Simulation summary

Task: estimate the HSE06 on r2SCAN geometries result for an O atom (bonded to 2 Ga and 1 Zn at 1.79 to 2.08 Å) in amorphous In-Ga-Zn oxide (In:Ga:Zn = 1:3:6) (defect-free, quenched sample 2) (remark: such values missed their lab check; a learned potential made the glass).
Answer: ¹⁷O NMR quadrupolar coupling parameter C_Q 5.34 MHz

Task: estimate the HSE06 on r2SCAN geometries result for an O atom (bonded to 1 In, 2 Ga and 1 Zn; 3.14 Å from the defect) at interstitial H (charge -1; as H on metal; nearest metals Zn at 1.7 Å, Ga at 1.8 Å, Zn at 2.2 Å, Ga at 2.9 Å and Ga at 3.1 Å) in a-InGaZnO<sub>4</sub> (low density, 5.53 g/cc) (remark: such values missed their lab check; a learned potential made the glass; usually not the lowest form at this charge).
Answer: ¹⁷O NMR quadrupolar coupling parameter C_Q 2.92 MHz

Task: estimate the r2SCAN result for an O atom (bonded to 1 In, 1 Ga and 2 Zn; 2.98 Å from the defect) at interstitial H (charge -1; as a hydroxyl; nearest metals In at 2.5 Å, In at 2.7 Å, Ga at 2.8 Å, In at 2.8 Å and In at 2.9 Å) in amorphous multicomponent oxide with In, Ga and Zn cations in a mole ratio of 2:2:1 (remark: such values missed their lab check; a learned potential made the glass; metals trap two of the electrons, and in HSE06 such forms are almost never as stable as charge +1).
Answer: ¹⁷O NMR quadrupolar coupling parameter C_Q 2.38 MHz and asymmetry η<sub>Q</sub> of the quadrupole coupling tensor 0.46

Q: What does r2SCAN give for an O atom (bonded to 2 In and 1 Zn; 3.69 Å from the defect) at an O vacancy holding one H (charge -1; as H on metal; the missing O was bonded to 1 Ga and 2 Zn; nearest metals Zn at 1.6 Å, Zn at 1.9 Å, Ga at 2.0 Å, Zn at 2.9 Å and Ga at 3.3 Å) in amorphous multicomponent oxide with In, Ga and Zn cations in a mole ratio of 1:1:2 (remark: such values missed their lab check; a learned potential made the glass; it may ionize in a larger cell; metals trap two of the electrons, and in HSE06 such forms are almost never as stable as charge +1)?
A: The ¹⁷O NMR quadrupolar coupling parameter C_Q is 4.81 MHz and the asymmetry η<sub>Q</sub> of the quadrupole coupling tensor is 0.58.

Q: What does LAK on r2SCAN geometries give for an O atom (bonded to 1 In and 2 Ga at 1.84 to 2.24 Å) in amorphous multicomponent oxide with In, Ga and Zn cations in a mole ratio of 1:3:2 (pristine structure from quench run 5) (remark: such values missed their lab check; a learned potential made the glass)?
A: The ¹⁷O NMR quadrupolar coupling parameter C_Q is 4.31 MHz.

Task: estimate the LAK on r2SCAN geometries result for an O atom (bonded to 3 In and 1 Zn; 2.62 Å from the defect) at an O vacancy holding two H (charge 0; as two H on metals; the missing O was bonded to 3 In and 1 Zn; nearest metals In at 2.0 Å, In at 2.2 Å, In at 2.3 Å, Zn at 3.1 Å and Ga at 3.6 Å) in amorphous In-Ga-Zn oxide (In:Ga:Zn = 2:1:1) (remark: such values missed their lab check; a learned potential made the glass).
Answer: ¹⁷O NMR quadrupolar coupling parameter C_Q -2.46 MHz

Q: What does LAK on r2SCAN geometries give for an O atom (bonded to 3 In; 2.81 Å from the defect) at an O vacancy holding one H (charge +1; as H on metal; the missing O was bonded to 3 In; nearest metals In at 2.0 Å, In at 2.3 Å, In at 2.4 Å, In at 3.1 Å and In at 3.6 Å) in amorphous multicomponent oxide with In, Ga and Zn cations in a mole ratio of 10:1:1 (remark: such values missed their lab check; a learned potential made the glass)?
A: The ¹⁷O NMR quadrupolar coupling parameter C_Q is 3.87 MHz.

Task: estimate the r2SCAN result for an O atom (bonded to 1 In and 3 Ga; 2.52 Å from the defect) at an O vacancy (charge +2; the missing O was bonded to 2 In and 2 Ga; nearest metals Ga at 2.0 Å, In at 2.4 Å, In at 3.0 Å, Ga at 3.1 Å and In at 3.3 Å) in amorphous In-Ga-O with In:Ga = 1:5 (remark: such values missed their lab check; a learned potential made the glass; includes a lasting rearrangement of the glass).
Answer: ¹⁷O NMR quadrupolar coupling parameter C_Q 4.41 MHz and asymmetry η<sub>Q</sub> of the quadrupole coupling tensor 0.53

Task: estimate the LAK on r2SCAN geometries result for an O atom (neighbours Ga at 1.98 Å (which has 4 O), In at 2.13 Å (5 O), In at 2.24 Å (6 O), In at 2.25 Å (6 O); 2.62 Å from the defect) at an O vacancy holding two H (charge 0; as two H on metals; the missing O was bonded to 2 In and 2 Ga; nearest metals Ga at 2.1 Å, In at 2.1 Å, Ga at 2.2 Å, In at 2.5 Å and Ga at 3.3 Å) in amorphous In-Ga-O with In:Ga = 3:1 (remark: such values missed their lab check; a learned potential made the glass).
Answer: ¹⁷O NMR quadrupolar coupling parameter C_Q 2.14 MHz and asymmetry η<sub>Q</sub> of the quadrupole coupling tensor 0.33

Task: estimate the HSE06 on r2SCAN geometries result for an O atom (bonded to 1 In, 1 Ga and 1 Zn; 3.27 Å from the defect) at an O vacancy holding two H (charge +2; as one H on metal and a hydroxyl; the missing O was bonded to 2 In and 1 Zn; nearest metals In at 1.9 Å, Zn at 2.3 Å, In at 2.6 Å, Ga at 2.9 Å and Ga at 3.3 Å) in amorphous multicomponent oxide with In, Ga and Zn cations in a mole ratio of 3:2:1 (remark: such values missed their lab check; a learned potential made the glass).
Answer: ¹⁷O NMR quadrupolar coupling parameter C_Q 6.37 MHz

Task: estimate the HSE06 on r2SCAN geometries result for an O atom (bonded to 3 In and 1 Zn; 2.57 Å from the defect) at interstitial H (charge -1; as H on metal; nearest metals In at 1.8 Å, In at 2.0 Å, In at 2.9 Å, In at 3.0 Å and Ga at 3.0 Å) in amorphous multicomponent oxide with In, Ga and Zn cations in a mole ratio of 4:1:1 (remark: such values missed their lab check; a learned potential made the glass; usually not the lowest form at this charge).
Answer: ¹⁷O NMR quadrupolar coupling parameter C_Q 2.96 MHz

Task: estimate the LAK on r2SCAN geometries result for an O atom (neighbours Zn at 1.90 Å (which has 5 O), Zn at 1.96 Å (4 O), In at 2.11 Å (6 O), In at 2.33 Å (5 O); 2.55 Å from the defect) at an O vacancy holding two H (charge 0; as two H on metals; the missing O was bonded to 1 In, 2 Ga and 1 Zn; nearest metals Zn at 1.9 Å, Ga at 2.0 Å, In at 2.2 Å, Ga at 3.0 Å and Ga at 3.2 Å) in amorphous In-Ga-Zn oxide (In:Ga:Zn = 1:2:1) (remark: such values missed their lab check; a learned potential made the glass; includes a lasting rearrangement of the glass).
Answer: ¹⁷O NMR quadrupolar coupling parameter C_Q 1.79 MHz and asymmetry η<sub>Q</sub> of the quadrupole coupling tensor 0.73

Task: estimate the r2SCAN result for an O atom (bonded to 1 In, 1 Ga and 2 Zn at 1.83 to 2.31 Å) in amorphous multicomponent oxide with In, Ga and Zn cations in a mole ratio of 5:1:3 (pristine structure from quench run 4) (remark: such values missed their lab check; a learned potential made the glass).
Answer: ¹⁷O NMR quadrupolar coupling parameter C_Q 2.61 MHz and asymmetry η<sub>Q</sub> of the quadrupole coupling tensor 0.55

Q: What does r2SCAN give for an O atom (bonded to 1 In, 1 Ga and 2 Zn; 2.70 Å from the defect) at interstitial H (charge -1; as H on metal; nearest metals In at 1.8 Å, In at 2.2 Å, Zn at 2.4 Å, In at 2.5 Å and In at 3.1 Å) in amorphous multicomponent oxide with In, Ga and Zn cations in a mole ratio of 4:2:3 (remark: such values missed their lab check; a learned potential made the glass; usually not the lowest form at this charge)?
A: The ¹⁷O NMR quadrupolar coupling parameter C_Q is -2.17 MHz and the asymmetry η<sub>Q</sub> of the quadrupole coupling tensor is 0.70.

Task: estimate the LAK on r2SCAN geometries result for an O atom (bonded to 3 In and 1 Zn; 2.41 Å from the defect) at an O vacancy holding two H (charge +2; as one H on metal and a hydroxyl; the missing O was bonded to 1 In and 3 Zn; nearest metals Zn at 2.0 Å, Zn at 2.3 Å, Zn at 2.4 Å, In at 2.4 Å and Zn at 3.2 Å) in amorphous In-Zn-O with In:Zn = 1:3 (remark: such values missed their lab check; a learned potential made the glass).
Answer: ¹⁷O NMR quadrupolar coupling parameter C_Q 1.78 MHz

Task: estimate the HSE06 on r2SCAN geometries result for an O atom (bonded to 3 Ga; 3.30 Å from the defect) at an O vacancy holding two H (charge +2; as one H on metal and a hydroxyl; the missing O was bonded to 3 Ga; nearest metals Ga at 1.6 Å, Ga at 2.0 Å, Ga at 2.3 Å, Zn at 3.1 Å and Ga at 3.2 Å) in amorphous Ga-Zn-O with Ga:Zn = 2:1 (remark: such values missed their lab check; a learned potential made the glass).
Answer: ¹⁷O NMR quadrupolar coupling parameter C_Q 4.67 MHz

Task: estimate the r2SCAN result for an O atom (bonded to 4 Zn; 2.64 Å from the defect) at interstitial H (charge -1; as H on metal; nearest metals Zn at 1.7 Å, Zn at 1.8 Å, Zn at 2.4 Å, Zn at 2.6 Å and Zn at 2.6 Å) in amorphous multicomponent oxide with In, Ga and Zn cations in a mole ratio of 1:1:4 (remark: such values missed their lab check; a learned potential made the glass; usually not the lowest form at this charge).
Answer: ¹⁷O NMR quadrupolar coupling parameter C_Q 3.04 MHz and asymmetry η<sub>Q</sub> of the quadrupole coupling tensor 0.66